Crystal  Symmetry  System  measured  Method  Remark  Resistivity ρ at 300 K [μΩ-cm]
GaTa₄SiN₂  P-6m2  -  -  DFT (r2SCAN)  doubtful  90
Ti2TaAl3  P-3m1  -  -  DFT (PBEsol)  -  38
Ni₂PdRhGe₂  P4mm  -  -  DFT (PBEsol)  -  21
ZnAgMgSr  R3m  -  -  DFT (r2SCAN)  -  15
YCo2BGe  I4mm  -  -  DFT (PBEsol)  -  14
NbTa₂HfC₄  Pmm2  using the HfTa₂VC₄ cell parameters  -  DFT (r2SCAN)  -  21
AlMg  Cmcm  -  AlMg (phase not stated): resistivity 38 μΩ cm  DFT (PBEsol)  -  6
V₃WC₄  P-6m2  -  -  DFT (PBEsol)  -  48
Rh₂Ru₄MoTa  P4/mmm  -  -  DFT (PBEsol)  -  14
AgPdLuMg  F-43m  -  -  DFT (r2SCAN)  -  13
AgCuYCa  F-43m  using the CaYAuAg cell parameters  -  DFT (PBEsol)  -  19
Ti₂Hf  P6/mmm  -  -  DFT (PBEsol)  -  45
Ti₃WN₄  Cmm2  -  -  DFT (r2SCAN)  doubtful  60
fcc Ir  Fm-3m  -0.8% uniaxial strain along [110]  unstrained Ir (fcc, Fm-3m): resistivity 5.3 μΩ cm (273 K)  DFT (r2SCAN)  -  5
Au  -  +3% [001] uniaxial strain, lateral dimensions fixed  unstrained Au (fcc, Fm-3m): resistivity 2.4 μΩ cm (293 K)  DFT (PBEsol)  -  3
ZnNb₄SiC₂  P-6m2  -  -  DFT (PBEsol)  -  70
NbO  Pm-3m  +1% axial strain in the [111] direction  unstrained NbO (Pm-3m): resistivity 20 μΩ cm (300 K, approximate, NbOx with x 0.98 to 1.02)  DFT (PBEsol)  -  15
ordered Nb₀.₅Ta₀.₅W₂  Cmmm  -  -  DFT (r2SCAN)  -  4
Al₂Sc  P6/mmm  -  -  DFT (PBEsol)  -  13
Mo₂WC₃  Amm2  -  -  DFT (r2SCAN)  -  11
Mo₅Ta₃  Im-3m  -  -  DFT (r2SCAN)  -  5
V2WRh  P4/mmm  -  -  DFT (r2SCAN)  doubtful  84
Ti₃TaCN₃  P4mm  -  -  DFT (PBEsol)  -  21
TiTa2Ru  Immm  -  -  DFT (r2SCAN)  -  9
Ti5WGa2  I4/mmm  -  -  DFT (PBEsol)  -  70
fluorite-type CoSi₂  Fm-3m  -  resistivity 15 μΩ cm (fluorite, 298 K, approximate)  DFT (r2SCAN)  -  9
ordered W₀.₅Mo₀.₅Ge₀.₂₅Si₁.₇₅  P4mm  -  -  DFT (PBEsol)  -  15
TaV2Mo3  Cmmm  -  -  DFT (r2SCAN)  -  7
ZrMoGe2Sb2  P4mm  -  -  DFT (r2SCAN)  doubtful  56
TaNbTiN3  Amm2  -  -  DFT (r2SCAN)  -  42
Ni₄LaSc  F-43m  -  -  DFT (r2SCAN)  -  40
InSc₄N₂S  P-6m2  using the Sc₄InC₂S cell parameters  -  DFT (PBEsol)  doubtful  32